Formula & Space group & Functional & Remark & Highest phonon wavenumber at q = 0 (without LO–TO splitting) [cm⁻¹] \\
\hline
TaBi$_{2}$ & Pnma & PET-OMat-S (machine-learned potential) & without LO-TO splitting & 158 \\
Tl$_{3}$ClBr$_{2}$ & P$\bar{3}$m1 & DFT (PBEsol) & without LO-TO splitting & 135 \\
Fe$_{2}$Pt$_{2}$PdMn$_{2}$Ni & C2/m & PET-OMat-S (machine-learned potential) & without LO-TO splitting & 261 \\
Mg$_{2}$InSbO$_{6}$ & R3 & optPBE-vdW & without LO-TO splitting & 648 \\
Cd$_{5}$Pb$_{3}$S$_{7}$Te & Cm & MACE-MPA-0 (machine-learned potential) & without LO-TO splitting & 262 \\
AtBr$_{2}$F & Cmc2$_{1}$ & rVV10 & without LO-TO splitting & 423 \\
MnFe$_{2}$In & P4/mmm & DFT (PBEsol) & without LO-TO splitting & 282 \\
Zr3B2 & P4/mbm & hybrid DFT (HSE06) & without LO-TO splitting & 680 \\